TaC, (110) film, about 9 Å thick, with V for the outermost Ta by GGA-PBEsol → electronic DOS in a window of about ±0.2 eV centered on the Fermi energy 0.437 states/eV per atom
Pt3SSe5 [P3m1], neutral Se-on-S antisite, 36-atom cell by optB88-vdW → electronic DOS in a window of about ±0.4 eV centered on the Fermi energy 0.231 states/eV per atom
Hf₃Si₂ [#127], (100) facet, film 7.0 angstroms in thickness by r²SCAN → mean nearest-neighbor separation 2.599 Å, extent of the slab's atomic coordinates along the surface normal 5.624 Å, shortest nearest-neighbor distance 2.408 Å
ordered AlP₀.₃₇₅As₀.₆₂₅ [#8], neutral As vacancy (site 1 of 5), 32-atom simulation cell, with respect to the elemental phases by PBE+D4 (remark: doubtful: it includes the strain energy of another functional's geometry) → ΔE_f 4.12 eV